{"compound": "Pd3GaBi2", "space_group": "Cmc2_1", "method": "DFT-r2SCAN", "calculated band gap [eV]": 0.00}
{"compound": "Eu2CdTl", "space_group": "Fm-3m", "method": "DFT-r2SCAN", "states at the Fermi level per eV per atom of its element (Eu 5d)": 0.48, "states at the Fermi level per eV per atom of its element (Eu 4f)": 0.37, "states at the Fermi level per eV per atom of its element (Cd 4d)": 0.009, "states at the Fermi level per eV per atom of its element (Tl 6s)": 0.032, "states at the Fermi level per eV per atom of its element (Tl 6p)": 0.92}